Simulation summary

HSE06 on r2SCAN geometries predicts that an In atom (bonded to 6 O at 2.17 to 2.28 Å) in amorphous indium gallium zinc oxide with an atomic ratio of In:Ga:Zn = 10:1:1 (defect-free quenched configuration #2) (remark: such values missed their lab check, which had only other elements; a learned potential made the glass) has a ¹¹⁵In nuclear quadrupole coupling constant (C_Q) of -148 MHz.
r2SCAN meta-GGA gives an In atom (bonded to 5 O and 1 H; to 6 O without the defect; 2.01 Å from the defect) at an O vacancy holding two H (charge 0; as two H on metals; the missing O was bonded to 3 In; nearest metals In at 2.0 Å, In at 2.1 Å, In at 2.3 Å, In at 2.8 Å and In at 3.3 Å) in amorphous oxide of In and Zn in the atomic ratio 5:1 (remark: such values missed their lab check, which had only other elements; a learned potential made the glass) a ¹¹⁵In nuclear quadrupole coupling constant (C_Q) of -145 MHz and a quadrupolar asymmetry of 0.89.
HSE06 on r2SCAN geometries predicts that an In atom (bonded to 5 O; to 6 O without the defect; 2.42 Å from the defect) at an O vacancy (charge 0; the missing O was bonded to 2 In and 2 Zn; nearest metals In at 1.8 Å, Zn at 2.0 Å, Zn at 2.1 Å, In at 2.4 Å and Zn at 3.2 Å) in amorphous In-Ga-Zn oxide (In:Ga:Zn = 3:1:1) (remark: such values missed their lab check, which had only other elements; a learned potential made the glass) has a ¹¹⁵In nuclear quadrupole coupling constant (C_Q) of 310 MHz.
HSE06 on r2SCAN geometries gives an In atom (bonded to 5 O and 1 H; to 6 O without the defect; 1.87 Å from the defect) at an O vacancy holding one H (charge -1; as H on metal; the missing O was bonded to 1 In, 1 Ga and 2 Zn; nearest metals Zn at 1.6 Å, Zn at 1.9 Å, Ga at 2.2 Å, In at 2.6 Å and Ga at 3.0 Å) in InGaZnO4 (amorphous, quench rate = 3 K/ps) (remark: such values missed their lab check, which had only other elements; a learned potential made the glass; metals trap two of the electrons, and in HSE06 such forms are almost never as stable as charge +1) a ¹¹⁵In nuclear quadrupole coupling constant (C_Q) of -366 MHz.
LAK on r2SCAN geometries predicts that an In atom (bonded to 6 O at 2.05 to 2.63 Å) in amorphous indium gallium zinc oxide with an atomic ratio of In:Ga:Zn = 2:1:2 (defect-free quenched configuration #3) (remark: such values missed their lab check, which had only other elements; a learned potential made the glass) has a ¹¹⁵In nuclear quadrupole coupling constant (C_Q) of -264 MHz.
LAK on r2SCAN geometries predicts that an In atom (bonded to 5 O; 3.72 Å from the defect) at an O vacancy (charge +2; the missing O was bonded to 1 In, 1 Ga and 2 Zn; nearest metals Zn at 2.3 Å, Zn at 2.3 Å, Ga at 2.9 Å, Ga at 3.2 Å and In at 3.7 Å) in amorphous indium gallium zinc oxide with an atomic ratio of In:Ga:Zn = 4:2:3 (remark: such values missed their lab check, which had only other elements; a learned potential made the glass; includes a lasting rearrangement of the glass) has a ¹¹⁵In nuclear quadrupole coupling constant (C_Q) of 329 MHz.
r2SCAN meta-GGA gives an In atom (bonded to 5 O; to 6 O without the defect; 3.99 Å from the defect) at an O vacancy holding one H (charge +1; as H on metal; the missing O was bonded to 1 In and 2 Ga; nearest metals Ga at 1.7 Å, In at 2.2 Å, Ga at 2.4 Å, Ga at 2.7 Å and Ga at 3.5 Å) in amorphous oxide of In and Ga in the atomic ratio 3:1 (remark: such values missed their lab check, which had only other elements; a learned potential made the glass) a ¹¹⁵In nuclear quadrupole coupling constant (C_Q) of 204 MHz and a quadrupolar asymmetry of 0.32.
r2SCAN meta-GGA predicts that an In atom (bonded to 5 O; 3.90 Å from the defect) at interstitial H (charge -1; as H on metal; nearest metals Zn at 1.7 Å, Zn at 1.7 Å, Zn at 2.7 Å, In at 2.9 Å and Zn at 3.0 Å) in amorphous indium gallium zinc oxide with an atomic ratio of In:Ga:Zn = 1:1:2 (remark: such values missed their lab check, which had only other elements; a learned potential made the glass; usually not the lowest form at this charge) has a ¹¹⁵In nuclear quadrupole coupling constant (C_Q) of 221 MHz and a quadrupolar asymmetry of 0.48.
HSE06 on r2SCAN geometries gives an In atom (bonded to 6 O; 3.25 Å from the defect) at interstitial H (charge -1; as H on metal; nearest metals In at 1.8 Å, Zn at 2.0 Å, In at 2.8 Å, In at 2.9 Å and Ga at 2.9 Å) in amorphous indium gallium zinc oxide with an atomic ratio of In:Ga:Zn = 2:1:1 (remark: such values missed their lab check, which had only other elements; a learned potential made the glass; usually not the lowest form at this charge) a ¹¹⁵In nuclear quadrupole coupling constant (C_Q) of 109 MHz.
r2SCAN meta-GGA gives an In atom (bonded to 6 O at 2.06 to 2.62 Å) in amorphous indium gallium zinc oxide with an atomic ratio of In:Ga:Zn = 1:4:1 (defect-free quenched configuration #2) (remark: such values missed their lab check, which had only other elements; a learned potential made the glass) a ¹¹⁵In nuclear quadrupole coupling constant (C_Q) of -147 MHz and a quadrupolar asymmetry of 0.37.
r2SCAN with semicore states predicts that an In atom (bonded to 6 O at 2.03 to 2.32 Å) in amorphous oxide of In and Zn in the atomic ratio 2:1 (defect-free quenched configuration #1) (remark: such values missed their lab check, which had only other elements; a learned potential made the glass) has a ¹¹⁵In nuclear quadrupole coupling constant (C_Q) of -258 MHz.
r2SCAN meta-GGA predicts that an In atom (with a share of the trapped electrons; neighbours O at 2.06, 2.11 and 2.17 Å; nearest metal In at 2.70 Å; 5.11 Å from the defect) at interstitial H (charge -1; as a hydroxyl; nearest metals In at 2.6 Å, In at 2.7 Å, Ga at 2.8 Å, In at 2.8 Å and In at 3.0 Å) in amorphous In-Ga oxide (In:Ga = 1:1) (remark: such values missed their lab check, which had only other elements; a learned potential made the glass; the structure isn't a minimum in HSE06; metals trap two of the electrons, and in HSE06 such forms are almost never as stable as charge +1; includes a lasting rearrangement of the glass) has a ¹¹⁵In nuclear quadrupole coupling constant (C_Q) of -335 MHz and a quadrupolar asymmetry of 0.84.